Simulation summary

Compound  Symmetry  System  Theory  Remark  Result
C2H4 adsorbed on Ge(100)-(2×1) with one OH and one H per dimer, all OH on the same side of the row  -  coverage 0.78 per nm², reacted: 2 of its C on 1 Ge, inserted into a surface bond, and in the surface 1 Ge-Ge bond opened  r2SCAN+rVV10  not checked against measurements; other products may be lower  reactive adsorption energy from the gas (negative if exothermic) -1.01 eV
gaseous AlCl2(iPr-amd)  -  name: dichloro(N,N'-diisopropylacetamidinato)aluminium  r2SCAN-D4//ωB97X-D3(BJ)  not checked against measurements  vertical ionization potential 8.08 eV; adiabatic ionisation energy 7.79 eV
zincblende BN  -  Si-O pair (Si_{B}–O_{N}), charge +1, spin 1/2, about Cs symmetry, nucleus: Si with 1 O at 1.66 Å and 3 N at 1.69 to 1.75 Å, part of the defect, 2.54 Å from the atom with the most spin  PBEsol on HSE06 geometries  this charge is never the stable one  site spin magnetisation (Voronoi-cell integration) 0.149 electrons
bare Ir(111)  -  recoil ejection of Ir from the surface, kick along the outward normal to the Ir atom, which has 9 Ir-Ir bonds to the surface and is outermost, 0.76 nm² cell at 0 K, one trajectory after a recoil of 9.783 eV  r2SCAN molecular dynamics  -  peak retarding force on the recoiling iridium atom 3.70 eV/Å; Ir height change z − z_0 at the peak restoring force 1.86 Å; emission angle with respect to the normal at the moment the iridium escapes the surface 1 degrees; E_kin,∥(Ir) on clearing the surface 0.00 eV; total kinetic energy of the slab atoms at the moment the Ir comes clear 0.18 eV; maximum atomic displacement in the slab as the Ir atom clears the surface 0.09 Å
Cu(CF3C(O)CC(CF3)O) adsorbed on Al/Cu-terminated θ-CuAl2(101)  -  -  rev-vdW-DF2  -  smallest bond length between Cu of the adsorbate and Al of the surface 2.42 Å; shortest adsorbate-surface Cu-Cu bond length 2.50 Å; smallest bond length between O of the adsorbate and Al of the surface 1.83 Å; smallest bond length between C of the adsorbate and Cu of the surface 2.10 Å; smallest bond length between C of the adsorbate and Al of the surface 2.20 Å; length of the longest O-C bond within the adsorbed species 1.36 Å
wurtzite GaN  P63mc  Mn on Ga's site next to interstitial Li, charge +1, spin 2, about C1 symmetry, nucleus: Ga with 4 N at 1.93 to 1.96 Å, 3.01 Å from the atom with the most spin  DD-PBE0 on HSE06 geometries  the sign means little, as η is near 1  C_Q(⁶⁹Ga) -7.47 MHz
amorphous SiO2 surface model (OH coverage = 4.1 nm⁻²)  -  band of the Si-O stretch of OH bonded to Si (mixed with the motion of the slab's own bonds; the lower in wavenumber of 2 such; 2 modes per cell) at the reacting site before the step O-H* + O-HfBr3* → (O)2HfBr2* + HBr (earlier: HfBr4 binds at O-H and loses Br as HBr), in-plane cell area of 1.5 nm²  r2SCAN+rVV10  such values missed their lab check in r2SCAN+rVV10; one small patch, and a learned potential made the glass  position of the band's lowest-lying mode in the harmonic approximation 971 cm⁻¹; highest harmonic frequency in the band 1002 cm⁻¹; harmonic frequency (E ⊥ surface) 984 cm⁻¹; ν̃_harm for in-plane polarised light 971 cm⁻¹
MoH(O)2F + SiH4 → MoH2(O)2 + SiH3F TS (ligand exchange, gas phase)  -  reaction path with 2S+1 = 1  ωB97X-D3(BJ)  -  length of the breaking Mo–F bond 2.05 Å; MBO of the breaking Mo–F bond 0.36; length of the breaking Si–H bond 1.74 Å; MBO of the breaking Si–H bond 0.40; Mo···H separation in the nascent bond 1.82 Å; Mayer bond order of the forming Mo-H bond 0.56
ordered Hf0.5Zr0.5O2  #7  Y-Ta pair (Y_{Zr}–Ta_{Hf}), polar orthorhombic phase, Hf and Zr in alternate (001) planes, charge -1, spin 1/2, about C1 symmetry, nucleus: O with 1 Ta at 2.09 Å, 2 Zr at 2.13 to 2.25 Å and 1 Hf at 2.28 Å, 2.09 Å from the atom with the most spin  r2SCAN on HSE06 geometries  -  nuclear quadrupole coupling constant of ¹⁷O -1.60 MHz; site spin magnetisation (Voronoi-cell integration) 0.023 electrons
SnF4(001) slab  -  reaction Sn* + 4 F* + 2 C2H6(g) → Sn vacancy + SnF2(C2H5)2(g) + 2 HF(g) at a top Sn atom (originally bonded to 6 F), surface area of 1.65 nm² per cell  RPBE//r2SCAN+rVV10  r2SCAN+rVV10 missed its lab check on which materials etch  overall reaction energy, normalized per atom removed 2.56 eV
tetragonal (P42/nmc) ZrO2 with Ce on 12.5% of the cation sites  -  clamped to the polar phase's (111) plane at -2% biaxial strain, in its own lowest orientation, one quasi-random Zr28Ce4O64 cell  r2SCAN+rVV10  this method missed its lab check  ΔE relative to the polar Pca2_1 film -9.5 meV per formula unit
(0001)-cut slab of B4 (wurtzite, P63mc) GaN with 7 cationic layers and vacuum on both sides  -  2 × 2, OH⁻ and H⁺ adsorbed on the positive and negative faces respectively, 3 of each per cell, 1 Y for Ga per 35 Å² cell in the outermost cation layer on the negative side  one-shot HSE06 on r2SCAN+rVV10 orbitals and geometries  not checked against measurements  solution energy (taking up rock-salt YN and giving off wurtzite GaN) 1.973 eV per Y